First-principles data

Formula  System  Method  Remark  Initial-state contribution to the O 1s binding energy shift from the average over O atoms in the defect-free film [eV]  Initial-state O 1s core-level binding energy shift relative to the same atom in the defect-free structure [eV]
InGaZnO4 quenched into the amorphous state at 3 K ps⁻¹  O atom (bonded to 1 In, 1 Ga and 1 Zn; 2.89 Å from the defect) at interstitial H (charge +1; as a hydroxyl; nearest metals Zn at 2.4 Å, Zn at 2.4 Å, In at 2.5 Å, Ga at 2.6 Å and Ga at 2.9 Å)  r²SCAN  not checked against measurements; a learned potential made the glass; includes a lasting rearrangement of the glass; without the cell's charged background, about 0.2 eV higher per unit of positive charge; with the core hole its sign may differ  -0.38  -0.01